Simulation summary

1. reaction Si2H6* → 2 SiH3* on Si-terminated ZrSi2(021) (axes c < a < b): harmonic transition-state theory on rev-vdW-DF2 (remark: this method missed its lab check on barriers; DFT didn't follow the whole path) log10(k<sub>rev</sub>/s⁻¹) at 300 °C, per site at unit coverages -3.7, log10 of the reaction probability per incident gas molecule at 300 °C -0.5
2. low-density a-InGaZnO<sub>4</sub> model with ρ = 5.24 g·cm⁻³, O atom (neighbours Ga at 1.90 Å (which has 4 O), Ga at 1.96 Å (3 O), Ga at 1.99 Å (4 O); 2.03 Å from the defect) at an O vacancy (charge 0; the missing O was bonded to 2 Ga and 1 Zn; nearest metals Ga at 1.7 Å, Ga at 1.8 Å, Zn at 1.9 Å, Zn at 2.9 Å and Zn at 3.6 Å): LAK on r2SCAN geometries (remark: such values missed their lab check; a learned potential made the glass; the sign means little, as η is near 1) ¹⁷O QCC (C_Q) -5.72 MHz, quadrupole asymmetry parameter η 0.87
3. wurtzite GaN (space group P6<sub>3</sub>mc, #186), Ir on the Ga site, net spin moment: 1 μB for charge +1, 2 μB for charge 0: HSE06 (remark: such values missed their lab check) Franck–Condon relaxation energy in charge state +1 after a vertical transition from charge state 0 0.61 eV, Huang–Rhys factor on the q = +1 potential energy surface, starting from the q = 0 structure 13, effective phonon energy at charge +1, +1/0 configuration coordinate 39 meV, Franck–Condon relaxation energy in charge state 0 after a vertical transition from charge state +1 0.61 eV, Huang–Rhys factor on the q = 0 potential energy surface, starting from the q = +1 structure 14, effective phonon energy at charge 0, +1/0 configuration coordinate 38 meV
4. ligand substitution [Cu(H<sub>2</sub>O)<sub>4</sub>]⁺ + NO<sub>2</sub>⁻ → [Cu(NO<sub>2</sub>)(H<sub>2</sub>O)<sub>3</sub>] + H<sub>2</sub>O in aqueous solution, ligand, in any protonation state: nitrite: ωB97M-V/C-PCM//B3LYP-D4 with no outer waters (remark: the same calculation in ωB97M-V/SMD missed its lab check) log K for binding at 25 °C 4.8
5. the aqueous cleavage of the B-O bond of B(OH)F-OSi(OH)3 (a cluster model of borosilicate glass) by HF with H3O⁺, 3 further explicit waters, etchant at 1 mol/L, its parts already together, associative path: ωB97M-V/C-PCM//B3LYP-D4 (remark: this method missed its lab check; the change with temperature is unreliable; rough, as its top isn't a saddle) decadic logarithm of the Eyring–Polanyi rate per bond in s⁻¹ at 80 °C with the pre-formed etchant complex at 1 mol dm⁻³ 5.7
6. rutile GeO<sub>2</sub> (space group P4<sub>2</sub>/mnm, #136), Mo on the Ge site, lowest-energy configuration for each charge state: DD-r2SCAN (remark: not checked against measurements) charge-state +1 relaxation volume, Fermi level pinned to the valence band edge 5.3 Å3, relaxation volume of the defect with charge +1, electron chemical potential at the CBM 13.7 Å3
7. low-density SiO<sub>2</sub> glass, one CH4 molecule, most favorable site in one cell, center to nearest glass atom 3.2 Å before insertion, shortest contact after insertion 2.68 Å for H–O, no thermal motion: r2SCAN+rVV10 (remark: the glass is a bond-switching model) rigid-host harmonic ω<sub>max</sub> of the guest 3150 1/cm, 2nd highest harmonic normal-mode frequency of the gas species with the glass network fixed 3140 1/cm, 3rd highest harmonic frequency from the guest-only partial Hessian 3120 1/cm, 4th highest harmonic vibrational wavenumber of the guest in the rigid glass 3010 1/cm, 5th highest harmonic vibrational wavenumber of the guest in the rigid glass 1550 1/cm, 6th highest harmonic vibrational wavenumber of the guest in the rigid glass 1540 1/cm
8. HfO2 (space group Pca21), interstitial B: r2SCAN with HSE06 band edges (remark: a lower state may be missing; such peaks were too low in GaN) emission maximum assuming radiative hole capture by a center of charge +1 2.28 eV
9. SiH2(NMe2)2 adsorbed on Si(100)-(2×1), with one Cl on each dimer atom, non-dissociative adsorption, θ = 0.85 nm⁻²: RPBE-D3//r2SCAN+rVV10 (remark: not checked against measurements) E<sub>ads</sub> (negative for stable adsorption) -0.37 eV
10. Ag (space group Fm-3m, #225), free-standing 0.41 nm thick (100) film, thickness of 2 atomic planes: RPBE on rescaled r2SCAN geometries density of states at the Fermi level 0.338 states/(eV atom)
11. Cu atom inserted into amorphous Y<sub>2</sub>O<sub>3</sub>, +2 charge state, Fermi level at the middle of the gap, averaged over supercells using the most stable site in each: PBEsol on r2SCAN geometries (remark: not checked against measurements; a learned potential made the glass; the glass settled further in some cells) solution energy relative to bulk Cu 1.21 eV, solution energy with a gas-phase Cu atom as reference -2.87 eV
12. Cu atom inserted into amorphous SrTiO<sub>3</sub>, for q = +2, averaged over cells with only the lowest-energy site of each counted: r²SCAN (remark: this method missed its lab check; a learned potential made the glass) nearest-neighbor distance of Cu 1.93 Å
13. dissociative attachment process e + VOBr → Br + VO⁻ in the gas phase: B2GP-PLYP-D3(BJ)//ωB97X-D3(BJ) (remark: not checked against measurements; spin-contaminated) thermochemical threshold E<sub>th</sub>(0 K) 2.89 eV
14. the gas-phase reaction Al(CH3O)(CH3)2 → AlH(CH3)2 + HCHO: r2SCAN-D4//PBE0-D3(BJ) (remark: the same calculation in ωB97M-V missed its lab check) heat of reaction, ΔH, at 298 K 234.1 kJ/mol
15. a-SiOCN containing 11 at.% H (Si<sub>40</sub>O<sub>40</sub>N<sub>18</sub>C<sub>10</sub>H<sub>14</sub> cell), reaction Si-C + H2 → Si-H + H-C of one molecule with one Si-C bond, at one 1.93 Å bond picked as typical, with the attacked Si bonded to 1 O, 1 N and 2 C, and the leaving C to 4 Si at angles of 102°, 107° and 113° to the bond: r2SCAN+rVV10 (remark: barely checked against measurements; the glass is a bond-switching model; other bonds change too; probably about 0.2 eV too low, to judge by coupled cluster on molecules) E<sub>TS</sub> (vs. free gas + empty glass) 2.77 eV, activation energy relative to the molecule's lowest-energy state next to the bond 0.97 eV
16. the gas-phase dissociation GeOCl2 → GeOCl + Cl: B2GP-PLYP-D3(BJ)//ωB97X-D3(BJ) (remark: not checked against measurements) BDE at 0 K 3.52 eV
17. non-crystalline In–Ga–Zn oxide with [In]:[Ga]:[Zn] = 1:2:1, Zn atom (bonded to 4 O; 3.69 Å from the defect) at an O vacancy holding one H (charge -1; as H on metal; the missing O was bonded to 1 In, 1 Ga and 1 Zn; nearest metals In at 2.0 Å, Zn at 2.1 Å, Ga at 2.6 Å, Ga at 3.2 Å and Zn at 3.5 Å): LAK on r2SCAN geometries (remark: such values missed their lab check; a learned potential made the glass; metals trap two of the electrons, and in HSE06 such forms are almost never as stable as charge +1; includes a lasting rearrangement of the glass) QCC C_Q for Zn-67 -17.6 MHz
18. Ga dangling bond (backed by two As and one O) with added H near the interface of Al2O3 on cation-terminated In0.5Ga0.5As(001), in In<sub>0.5</sub>Ga<sub>0.5</sub>As, 0.3 Å from the lower cation-terminated In<sub>0.5</sub>Ga<sub>0.5</sub>As(001)/Al<sub>2</sub>O<sub>3</sub> interface (no. 2): HSE06 (remark: one site in one model; shallow levels aren't counted; a lower structure may be missing) stable charge state across the In<sub>0.5</sub>Ga<sub>0.5</sub>As band gap 0.00 e
19. NiSi (space group Pnma, #62), Ru on the Ni site: r²SCAN point-defect relaxation volume from a 192-site supercell calculation 4.7 Å3, nearest defect atom–Si distance 2.31 Å, Q<sub>Bader</sub>(Ru), defect atom -1.08 e
20. amorphous In-Ga-Zn oxide (In:Ga:Zn = 1:1:4), O atom (bonded to 2 In, 1 Ga and 1 Zn; 2.78 Å from the defect) at interstitial H (charge -1; as H on metal; nearest metals Zn at 1.7 Å, In at 2.0 Å, Zn at 2.4 Å, Zn at 3.1 Å and Ga at 3.3 Å): LAK on r2SCAN geometries (remark: such values missed their lab check; a learned potential made the glass; usually not the lowest form at this charge) ¹⁷O QCC (C_Q) -1.77 MHz
21. wurtzite GaN alloyed with Sc at 41.7% of the cation sites, (0001) film with ε<sub>xx</sub> = ε<sub>yy</sub> = +2% in the film plane, one Ga<sub>28</sub>Sc<sub>20</sub>N<sub>48</sub> SQS supercell, all dipoles reversed together via the layered hexagonal structure: PBEsol (remark: not checked against measurements) ferroelectric switching barrier 142.0 meV per formula unit, end-point energy difference of the switching path (final minus initial) at fixed dopant arrangement -1.3 meV per formula unit
22. NiAl (space group Pm-3m, #221), free-standing 1.82 nm thick (110) film, slab of 9 atomic layers, ordered N adlayer (8.6 atoms/nm²) on the top surface, 300 K, transport along [001]: r²SCAN (remark: not checked against measurements; the adsorbed layer is unstable against desorbing as molecules) ballistic-limit G/W 18.1 G₀/nm, ballistic electrical conductance divided by cross-section area 0.772 ×10¹⁵ S/m², bulk-normalized ballistic conductance per area 0.782, conductivity ratio σ/σ<sub>bulk</sub> assuming equal, constant relaxation times 0.571, ballistic conductance relative to the clean film along the same crystal direction 0.791
23. RhSi (space group P2<sub>1</sub>3, #198), vacancy on the Rh sublattice: RPBE + dilute-defect thermodynamics (remark: not checked against measurements) effective energy of formation of the defect at low temperature, stoichiometric crystal 1.00 eV
24. antipolar orthorhombic ZrO<sub>2</sub> (Pbca) with 12.5 cat.% Y, 6.25 cat.% Ti and charge-compensating oxygen vacancies (3.12% of O sites), fully relaxed, single Zr<sub>26</sub>Y<sub>4</sub>Ti<sub>2</sub>O<sub>62</sub> SQS: r²SCAN (remark: not checked against measurements) minimum pseudocubic lattice parameter 5.080 Å, middle pseudocubic lattice parameter 5.141 Å, longest pseudocubic axis 5.272 Å